2H-Ag, (11$\bar{2}$0)-plane biaxial strain: -2%
functional: GFN1-xTB (tight binding)
minimum optical phonon frequency ω$_{min}$ at the Γ point (imaginary modes negative): 68.00 cm⁻¹